DFT results

Formula, Symmetry, System, Method, Result, observed
gallium aluminum arsenide (Ga2AlAs3), C2221, -, PBE+D3(BJ), directional harmonic mean hole mass ⟨1/mh*⟩⁻¹ 0.128 mₑ; configurational energy (I-4m2 ordering taken as zero) 0.560 meV/atom, -
barium lanthanum gallium oxide (BaLaGaO4), I4mm, under uniaxial strain of +1.5% in the [001] direction, PBEsol, calculated direct band gap 3.162 eV, -
AuTeI, P21/c, -, PBE0@PBE, calculated bandgap 1.90 eV, "optical gap = 0.9 eV (approximate value, spectral reflectance)"
ordered NaCl0.8Br0.2, I4/mmm, -, PBEsol, formation energy from the elements -1.81 eV atom⁻¹, -
ordered AlP0.5As0.5, R3m, under uniaxial strain of +1.5% in the [0001] direction, PBE, lowest Γ-point phonon frequency excluding acoustic modes (imaginary reported as negative) 92.09 cm^-1; average electronic part of the relative permittivity 8.834; isotropically averaged refractive index n(λ → ∞) 2.972; optical birefringence (extraordinary minus ordinary) 0.025, -
iridium tungsten oxide (IrWO4), Cmmm, P = 5 GPa, LDA, N(E) within ~0.2 eV of EF 0.269 states/eV per atom, -
NbSSe, P3m1, +1.6% biaxial strain parallel to (0001), PBE+D3(BJ), lattice constant a 3.411 Å; lattice parameter c 23.51 Å; volumetric mass density 5.718 g cm⁻³; mean nearest-neighbour (NN) spacing 2.528 Å; shortest S–neighbor distance in the first coordination shell 2.471 Å; longest S–neighbour distance in the first coordination sphere 2.490 Å, -
lead copper hydride (Pb2CuH6), I4/mmm, -, PBEsol, bulk modulus K 59 GPa, -
WV3Se7Te, P3m1, using the WMo3Se7Te cell parameters, r2SCAN+rVV10, calculated bandgap 0.00 eV, -
zinc tin oxide (ZnSnO2), P4mm, -, PBE+D3(BJ)+U, lowest Γ-point phonon frequency excluding acoustic modes (imaginary reported as negative) 151.1 cm^-1; average electronic part of the relative permittivity 5.705; isotropically averaged refractive index n(λ → ∞) 2.389, -
ScZn4, I4/mmm, -, PET-MAD-S 1.6 (machine-learned potential), bulk modulus K 79 GPa, -
vanadium mononitride, P63/mmc, "+1% equibiaxial strain in (0001), other strain components zero", LDA, N(E) within ~0.2 eV of EF 0.421 states/eV per atom; mean carrier speed at the Fermi energy 2.830 10⁵ m/s, -